Calculated properties

Within r2SCANh, monoclinic AgCuSiS3 in Cc is found to have a density of 4.27 g/cm³ and an energy above competing phases of 11 meV/atom.
orthorhombic Li2MgGeO4 in C2221 was studied in DFT (r2SCAN), where its density equals 3.21 g/cm³, its energy above competing phases equals 12 meV/atom and its cohesive energy equals 4.86 eV/atom.
trigonal Hf2CS2 in P-3m1 was studied in DFT (r2SCAN), where its net magnetic moment equals 0.00 μB per atom.
Within DFT (r2SCAN), KBa2GdO4 in I-42m (remark: the magnetic order is undecided) is found to have a largest atomic moment of 6.81 μB, a magnetisation of 0.55 T and a lead of parallel spins over the best other order of 0.0 meV per magnetic atom.